DFT results

formula  symmetry  case  method  remark  result
AuO3Ra2  -  (001)-cut slab, about 13 Å thick (on the ordered crystal's own axes)  DFT-PBEsol  -  computed band gap 0.0 eV
Au8SnZn2  C2/m, No. 12  (110) slab, 7.7 Å film  optB88-vdW  doubtful: the cells may differ in a second way, such as a distortion that only some of them made, so their differences needn't come from the stated change  E_vac − E_F 4.8 eV
Sc7Y  Fm-3m, No. 225  neutral Sc monovacancy (next to 10 Sc and 2 Y), 32-atom cell, Y-rich  DFT-PBEsol  -  defect formation enthalpy ΔH_f 1.9 eV
TaWS2Se2  R3m  Br substituting for Se (next to 3 W), 1 in 8  HSE06+D3(BJ)  doubtful: the average over energy may be far from the value at the Fermi level itself, and can even change the other way  density of states within about 0.4 eV of the Fermi energy 0.209 states/eV per atom
Ca3NTe  Pm-3m  neutral Te vacancy, 40-atom cell, from the pure elements  MACE-MPA-0 (machine-learned potential)  -  defect formation enthalpy ΔH_f 3.6 eV
SrCF  C2/m  (010) surface, 4.1 Å film  DFT (LDA)  -  surface energy 0.8 J/m^2
BaIr4Ge6  I-42m  (001) surface, 13.4 Å film  SevenNet-0 (machine-learned potential)  -  surface energy 0.6 J/m^2
Cu2MnS4Si  I-42m, No. 121  neutral Si monovacancy, 32-atom cell, from the pure elements  BEEF-vdW  doubtful: it includes the strain energy of another functional's geometry  defect formation enthalpy ΔH_f 3.1 eV
BO3Sb  -  P substitutional on Sb in a sheet, 1 in 6  DFT-PBEsol  doubtful  E_vac − E_CBM 2.6 eV
Hf2S5Se3Sn2  P3m1, No. 156  neutral Hf self-interstitial, 48-atom cell, from the pure elements  DFT (LDA)  doubtful: it includes the strain energy of another functional's geometry  defect formation enthalpy ΔH_f -1.9 eV
AlCuPt  F-43m, No. 216  -  DFT-PBEsol  -  density of states within about 0.2 eV of the Fermi energy 0.358 states/eV per atom; mean Fermi velocity ⟨v_F⟩ 8.667 10⁵ m/s; Voigt–Reuss–Hill shear modulus 6.54 GPa; isotropic Young's modulus in the Voigt–Reuss–Hill (VRH) scheme 19.34 GPa; elastic modulus C11 152.2 GPa; elastic modulus C12 138.1 GPa
La5YSb6  C2/m  -  DFT-PBEsol  without LO-TO splitting  highest-frequency Γ mode without LO–TO splitting 150 cm^-1